According to r²SCAN, TaMoS [P4/nmm] has an enthalpy of formation of -0.6 eV per atom.
At the r2SCAN+rVV10 level, KAu2Cd3Sb [P4/nmm] shows an enthalpy of formation of -0.3 eV per atom.
According to r²SCAN, Zr2GaN [P63/mmc] has an enthalpy of formation of -1.3 eV per atom.
At the r2SCAN+rVV10 level, TlSbTe2 [R-3m] shows an enthalpy of formation of -0.2 eV per atom.
According to r²SCAN, V2O5 [Pna21] has an enthalpy of formation of -2.4 eV per atom. As measured, V2O5 (Pmmn) has a formation enthalpy of -1550.2 kJ/mol (298 K).
According to HSE06, BeCN2 [Cm] has an enthalpy of formation of -0.5 eV per atom.
According to r2SCAN+rVV10, BiPd2Te3 [P3m1] has an enthalpy of formation of -0.3 eV per atom.
According to r2SCAN+rVV10, Sc2HfSe4 [Cmmm] has an enthalpy of formation of -1.8 eV per atom.